First-principles data

## trigonal IrLu2H3I2 (P3m1, No. 156)
DFT-PBE results
net magnetic moment: 0.00 μB per atom

## cubic AlLa3Cl3 (Pm-3m, No. 221)
r²SCAN+rVV10 results
net magnetic moment: 0.00 μB per atom

## rhombohedral BiTe3 (R-3m, No. 166)
optB86b-vdW results
net magnetic moment: 0.00 μB per atom

## PtSeS (P2/m)
r²SCAN+rVV10 results
net magnetic moment: 0.00 μB per atom

## rhombohedral PdRhLi3 (R-3m, No. 166)
DFT-r2SCAN results
net magnetic moment: 0.00 μB per atom

## orthorhombic CsGe2I5 (Cmm2, No. 35)
vdW-DF-cx results
net magnetic moment: 0.00 μB per atom

## cubic RuY2H6 (Fm-3m, No. 225)
DFT-PBEsol results
net magnetic moment: 0.00 μB per atom

## trigonal AlNaP2S6 (P-31c, No. 163)
r²SCAN+rVV10 results
net magnetic moment: 0.00 μB per atom

## tetragonal Au2BaO4 (I4_1/a, No. 88)
r²SCAN+rVV10 results
net magnetic moment: 0.00 μB per atom

## Ra3Au2 (P4/mbm)
DFT-r2SCAN results
net magnetic moment: 0.00 μB per atom

## hexagonal Mg3N (P6_3/mmc, No. 194)
DFT-r2SCAN results
net magnetic moment: 0.00 μB per atom

## defect chalcopyrite In2HgTe4 (I-4, No. 82)
DFT-r2SCAN results
net magnetic moment: 0.00 μB per atom

## B2 AgYb
DFT-r2SCAN results
net magnetic moment: 0.00 μB per atom

## β-mercury sulfide
DFT-r2SCAN results
net magnetic moment: 0.00 μB per atom

## orthorhombic tin monoselenide (SnSe) (Pmn2_1, No. 31)
DFT-r2SCAN results
net magnetic moment: 0.00 μB per atom

## trigonal Ni3Ti2KSb3 (P3m1, No. 156)
DFT-r2SCAN results
net magnetic moment: 0.00 μB per atom

## tetragonal ZnAgPS4 (I-4, No. 82)
DFT-PBE results
net magnetic moment: 0.00 μB per atom

## langasite-type BNGS
DFT-PBEsol results
net magnetic moment: 0.00 μB per atom

## Bi3O2SCl3 (P4mm)
r²SCAN+rVV10 results
net magnetic moment: 0.00 μB per atom

## monoclinic titanium(III) oxyfluoride (TiOF) (P2_1/c, No. 14)
r²SCAN+rVV10 results
remark: the magnetic order is undecided
net magnetic moment: 0.33 μB per atom

## hexagonal AuYbSb (P6_3mc, No. 186)
DFT-PBEsol results
net magnetic moment: 0.00 μB per atom

## orthorhombic CuAc2CsTeSe3 (Cmcm, No. 63)
DFT-r2SCAN results
net magnetic moment: 0.00 μB per atom

## tetragonal AgCs2GeBr4Cl2 (I4/mmm, No. 139)
r²SCAN+rVV10 results
net magnetic moment: 0.00 μB per atom

## CaThAs2 (R-3m)
r²SCAN+rVV10 results
net magnetic moment: 0.00 μB per atom